r2SCAN+rVV10 gives the reaction MoF6 → MoF5* + F* at a full inhibitor layer of acetic acid (bound by AcOH → C2H3O2* + ½ H2; 7.4 per nm²) on bare W(110) surface (1.48 nm² periodic slab model) (remark: not checked against measurements; a higher saddle may lie on the way; the adsorbed precursor is ionized, so this holds only at about one per cell; the inhibitors move aside, over an unknown barrier) an activation barrier from the adsorbed state of 3.61 eV.

HSE06-D3(BJ)//r2SCAN+rVV10 with a ωB97M-V cluster correction predicts that the etch step (*Si)2(*SiF)Si• + C2F6(g) → (*Si)2(*SiF)SiF + CF3(CF2)(g) (the dangling bond taking F from C2F6) on Si(100)(2×1)-F, one F atop each dimer atom (in-plane supercell area: 1.18 nm2) (remark: r2SCAN+rVV10 missed its lab check on barriers; semilocal DFT tends to lower or remove radicals' barriers) has an activation energy from the adsorbed state of 1.40 eV, a transition-state energy relative to the separated reactants of 1.19 eV, a reverse barrier height referenced to the adsorbed products of 1.71 eV and an Ea,overall (largest rise from any state to a later one, incl. desorption) of 1.40 eV.